Calculations on an In atom (bonded to 6 O at 2.08 to 2.48 Å) in amorphous In-Ga oxide (In:Ga = 3:1) (defect-free, quenched sample 7) with HSE06 on r2SCAN geometries (remark: such values missed their lab check, which had only other elements; a learned potential made the glass) yield a ¹¹⁵In quadrupole coupling C_Q (eQV_zz/h) of 282 MHz. With LAK on r2SCAN geometries, we obtain for an In atom (bonded to 5 O; to 6 O without the defect; 2.61 Å from the defect) at an O vacancy with one H 2.2 Å away (charge -1; as H on metal; the missing O was bonded to 4 In; the metals nearest to the vacant site are In at 1.8 Å, In at 2.0 Å, In at 2.4 Å, In at 2.6 Å and In at 3.7 Å) in amorphous indium gallium zinc oxide with an atomic ratio of In:Ga:Zn = 3:1:1 (remark: such values missed their lab check, which had only other elements; a learned potential made the glass; it may ionize in a larger cell; metals trap two of the electrons, and in HSE06 such forms are almost never as stable as charge +1) a ¹¹⁵In quadrupole coupling C_Q (eQV_zz/h) of -205 MHz.